First-principles data

At the r²SCAN+rVV10 level, C8H12I2 in C2/c, #15 shows an elastic constant (C11) of 17.9 GPa, an elastic constant (C12) of 5.7 GPa, an elastic constant (C13) of 3.9 GPa, an elastic constant (C22) of 13.2 GPa, an elastic constant (C23) of 5.3 GPa and an elastic constant (C33) of 19.2 GPa.
According to DFT-r2SCAN, La12MgNi6 intermetallic in Im-3, #204 has an elastic constant (C11) of 61.5 GPa, an elastic constant (C12) of 24.6 GPa and an elastic constant (C44) of 11.4 GPa.
At the DFT-r2SCAN level, the titanium sulfide Ti7S12 in P-1, #2 shows an elastic constant (C45) of -0.7 GPa, an elastic constant (C46) of -0.1 GPa and an elastic constant (C56) of 0.5 GPa.
According to r²SCAN+rVV10, C26H32N2NiO2S4 in P-1 has an elastic constant (C45) of -2.8 GPa, an elastic constant (C46) of -4.8 GPa and an elastic constant (C56) of 3.0 GPa.
At the r²SCAN+U level, Cr4OF11 in P1, #1 shows an elastic constant (C24) of 19.4 GPa, an elastic constant (C25) of 0.6 GPa, an elastic constant (C26) of 2.8 GPa, an elastic constant (C34) of -6.4 GPa, an elastic constant (C35) of -2.2 GPa and an elastic constant (C36) of 1.1 GPa.
At the DFT-r2SCAN level, NaCaBe2(BO3)2F in Cc, #9 shows an elastic constant (C44) of 37.2 GPa, an elastic constant (C55) of 34.5 GPa, an elastic constant (C66) of 86.3 GPa, an elastic constant (C15) of -1.5 GPa, an elastic constant (C25) of 8.4 GPa and an elastic constant (C35) of -0.1 GPa.
According to r²SCAN+rVV10, C13H15NO2 in P-1, #2 has an elastic constant (C45) of -0.6 GPa, an elastic constant (C46) of 3.0 GPa and an elastic constant (C56) of -0.3 GPa.
At the DFT-r2SCAN level, La8Sn5Bi in I-4 shows an elastic constant (C16) of 0.1 GPa.
According to DFT-r2SCAN, SrAl2S4 (strontium thioaluminate) in Cccm, #66 has an elastic constant (C44) of 18.3 GPa, an elastic constant (C55) of 23.3 GPa and an elastic constant (C66) of 27.4 GPa.
According to r²SCAN+rVV10, Ca3Zn2Bi4 intermetallic in C2/m, #12 has an elastic constant (C11) of 65.3 GPa, an elastic constant (C12) of 22.2 GPa, an elastic constant (C13) of 20.6 GPa, an elastic constant (C22) of 79.4 GPa, an elastic constant (C23) of 41.3 GPa and an elastic constant (C33) of 54.7 GPa.
At the DFT-r2SCAN level, the yttrium iridium fluoride YIrF7 in P21/c, #14 shows an elastic constant (C44) of 54.0 GPa, an elastic constant (C55) of 45.5 GPa, an elastic constant (C66) of 38.2 GPa, an elastic constant (C15) of 21.6 GPa, an elastic constant (C25) of -17.2 GPa and an elastic constant (C35) of -1.4 GPa.
At the r²SCAN+U level, the yttrium cobalt manganese oxide Y2CoMnO6 in P21/c, #14 shows an elastic constant (C11) of 291 GPa, an elastic constant (C12) of 146 GPa, an elastic constant (C13) of 125 GPa, an elastic constant (C22) of 301 GPa, an elastic constant (C23) of 146 GPa and an elastic constant (C33) of 289 GPa.
At the DFT-r2SCAN level, Sr2Ag3Zn4Sn intermetallic in P-4m2, #115 shows an elastic constant (C11) of 82.8 GPa, an elastic constant (C12) of 32.4 GPa, an elastic constant (C13) of 53.3 GPa, an elastic constant (C33) of 80.4 GPa, an elastic constant (C44) of 15.6 GPa and an elastic constant (C66) of 10.7 GPa.
According to r²SCAN+rVV10, C16H16CdO10S in C2, #5 has an elastic constant (C11) of 40.6 GPa, an elastic constant (C12) of 14.2 GPa, an elastic constant (C13) of 11.7 GPa, an elastic constant (C22) of 24.0 GPa, an elastic constant (C23) of 15.3 GPa and an elastic constant (C33) of 25.7 GPa.
According to r²SCAN+U, the iron vanadium oxide FeV2O6 in C2/m, #12 has an elastic constant (C44) of 54.7 GPa, an elastic constant (C55) of 48.6 GPa, an elastic constant (C66) of 50.6 GPa, an elastic constant (C15) of -24.8 GPa, an elastic constant (C25) of -46.2 GPa and an elastic constant (C35) of -53.9 GPa.
According to DFT-r2SCAN, K2Ce(PO4)2 in P21/c, #14 has an elastic constant (C46) of 2.9 GPa.
At the DFT-r2SCAN level, the barium calcium silicide Ba3CaSi2 in Ibam, #72 shows an elastic constant (C11) of 28.5 GPa, an elastic constant (C12) of 18.9 GPa, an elastic constant (C13) of 6.9 GPa, an elastic constant (C22) of 49.6 GPa, an elastic constant (C23) of 20.0 GPa and an elastic constant (C33) of 42.6 GPa.
At the DFT-r2SCAN level, Ti5Al3 in Cmmm shows an elastic constant (C11) of 132 GPa, an elastic constant (C12) of 73.2 GPa, an elastic constant (C13) of 98.3 GPa, an elastic constant (C22) of 173 GPa, an elastic constant (C23) of 81.9 GPa and an elastic constant (C33) of 170 GPa.
At the DFT-r2SCAN level, the calcium niobium oxide CaNbO3 in P-1, #2 shows an elastic constant (C11) of 237 GPa, an elastic constant (C12) of 118 GPa, an elastic constant (C13) of 86.2 GPa, an elastic constant (C22) of 243 GPa, an elastic constant (C23) of 90.1 GPa and an elastic constant (C33) of 211 GPa.
According to r²SCAN+rVV10, Ge7F16 in Cc, #9 has an elastic constant (C11) of 38.7 GPa, an elastic constant (C12) of 11.3 GPa, an elastic constant (C13) of 21.1 GPa, an elastic constant (C22) of 43.1 GPa, an elastic constant (C23) of 12.8 GPa and an elastic constant (C33) of 47.3 GPa.
At the DFT-r2SCAN level, Sr3Ag4Zn4 intermetallic in Immm, #71 shows an elastic constant (C44) of 16.6 GPa, an elastic constant (C55) of 16.5 GPa and an elastic constant (C66) of 17.0 GPa.
According to r²SCAN+U, Mn2V2O7 (manganese pyrovanadate) in P21/c, #14 has an elastic constant (C11) of 153 GPa, an elastic constant (C12) of 74.6 GPa, an elastic constant (C13) of 64.9 GPa, an elastic constant (C22) of 137 GPa, an elastic constant (C23) of 58.9 GPa and an elastic constant (C33) of 119 GPa.
At the DFT-r2SCAN level, Sc4Pd2ZnGa in R-3m shows an elastic constant (C11) of 163 GPa, an elastic constant (C12) of 76.1 GPa, an elastic constant (C13) of 66.8 GPa, an elastic constant (C33) of 170 GPa, an elastic constant (C44) of 35.6 GPa and an elastic constant (C14) of -12.8 GPa.
According to DFT-r2SCAN, La4As2O3S6 in Iba2, #45 has an elastic constant (C44) of 30.7 GPa, an elastic constant (C55) of 20.6 GPa and an elastic constant (C66) of 28.2 GPa.